* rhombohedral Ti$_2$Al$_3$Pt$_3$ [R$\bar{3}$m, no. 166], superlattice, 1/1 stacking: HSE06 theoretical band-gap energy 0.00 eV
* rhombohedral CdZn$_5$Se$_3$S$_3$ [R3, no. 146], superlattice, 2/2 stacking: r²SCAN CBM effective mass 0.16 mₑ